First-principles data

DFT-r2SCAN run on tetragonal CrNi5Cu2 (space group I4/mmm) finished: B0 = 194 GPa
DFT-PBEsol run on tetragonal Ba2TiSnO6 (space group P4/mmm), keeping the Ba2ZrSnO6 lattice finished: B0 = 112 GPa
rVV10 run on monoclinic Ta2ReS6 (space group Cm) finished: B0 = 56 GPa
PET-OMat-S (machine-learned potential) run on tetragonal HfTa3Mo4 (space group P4/mmm) finished: B0 = 203 GPa
PET-OMAD-S (machine-learned potential) run on orthorhombic ZrTa3Sn2 (space group Fmm2) finished: B0 = 149 GPa
MACE-MPA-0 (machine-learned potential) run on Pb2MgSbBi (space group Cmc21), on the lattice of Ca2MgSbBi finished: B0 = 33 GPa
r2SCAN+D3(BJ) run on tetragonal S (space group I4/mmm) finished: B0 = 27 GPa [lab value: S (amorphous, glassy): bulk modulus = 7.9 GPa (273 K)]
PET-OMat-S (machine-learned potential) run on orthorhombic Ni3Au2AgPb2 (space group Amm2) finished: B0 = 64 GPa
DFT-PBEsol run on trigonal BaRhO6Br (space group P312) finished: B0 = 96 GPa
DFT-r2SCAN run on tetragonal SrCoSn2Ge (space group I4mm) finished: B0 = 71 GPa
DFT-r2SCAN run on orthorhombic Fe2Pd3Ni3 (space group Pmmm) finished: B0 = 194 GPa
PET-MAD-S 1.6 (machine-learned potential) run on trigonal Hf2C (space group P-3m1), keeping the Ta2C lattice finished: B0 = 219 GPa
PET-MAD-S 1.6 (machine-learned potential) run on monoclinic Bi2YS4I (space group C2/m) (remark: doubtful: it relaxed to a cell whose proportions differ from the given one's by over 8%) finished: B0 = 28 GPa
EAM (force field) run on monoclinic CoPt3Ni4 (space group C2/m) finished: B0 = 200 GPa
MACE-MPA-0 (machine-learned potential) run on orthorhombic CuAlSTe (space group Ama2) finished: B0 = 53 GPa
DFT-r2SCAN run on cubic NiMgAs (space group F-43m), keeping the NiZnAs lattice finished: B0 = 136 GPa
DFT-r2SCAN run on tetragonal VIr4Ni3 (space group I4/mmm) finished: B0 = 299 GPa
MACE-MPA-0 (machine-learned potential) run on orthorhombic CdZn2STe2 (space group C222) finished: B0 = 53 GPa
SevenNet-0 (machine-learned potential) run on monoclinic Cr2HfTaC2N2 (space group C2/m) finished: B0 = 198 GPa
DFT-PBEsol run on hexagonal Pd5AuSn3 (space group P63/mcm) finished: B0 = 158 GPa
Stillinger-Weber (force field) run on tetragonal Hg2Zn5Se7 (space group I-4m2) finished: B0 = 60 GPa
CHGNet 0.3.0 (machine-learned potential) run on rhombohedral ScCr2AlO6 (space group R3) finished: B0 = 169 GPa
SevenNet-l3i5 (machine-learned potential) run on Hf3Sn2 (space group P4/mbm) finished: B0 = 118 GPa
SevenNet-l3i5 (machine-learned potential) run on tetragonal YZr4TiGe4 (space group P4/m) finished: B0 = 120 GPa
PET-OMat-S (machine-learned potential) run on tetragonal MnPt2Cd (space group P4/mmm) finished: B0 = 147 GPa
DFT-PBEsol run on monoclinic ZnIn2SnN4 (space group Pm), keeping the ZnGa2SnN4 lattice finished: B0 = 264 GPa
SevenNet-l3i5 (machine-learned potential) run on rhombohedral MgAl2SnO6 (space group R3) finished: B0 = 180 GPa
DFT-PBEsol run on tetragonal Sc3HfCd4 (space group P4/mmm), keeping the Sc3HfZn4 lattice finished: B0 = 162 GPa
PET-OMAD-S (machine-learned potential) run on monoclinic MgSbSe2I (space group C2/m) finished: B0 = 32 GPa
SOGGA run on tetragonal Ag2AuAl (space group P4/mmm) finished: B0 = 134 GPa
DFT-PBEsol run on trigonal RbLiPtF6 (space group P312) finished: B0 = 26 GPa
DFT-r2SCAN run on cubic USi3 (space group Pm-3m) finished: B0 = 137 GPa